Calculated properties

formula, method, remark, result
polar dissociation of an isolated GeHI₂ molecule to GeHI⁺ and I⁻ by electron impact, B2GP-PLYP-D3(BJ)//ωB97X-D3(BJ), not checked against measurements, thermochemical reaction threshold ΔE(0 K) 7.40 eV
CH₃* → CH₂* + H* on the Al-terminated Al₃Ti(110) surface, harmonic transition-state theory on rev-vdW-DF2, this method missed its lab check on barriers, "log₁₀ of the forward rate constant k_f (s⁻¹) at 200 °C 3.3; log₁₀ of the forward rate constant k_f (s⁻¹) at 300 °C 4.8; log₁₀ of the forward rate constant k_f (s⁻¹) at 400 °C 5.8; log10 k_b (s⁻¹ per site, unit coverages) at 300 °C 6.3"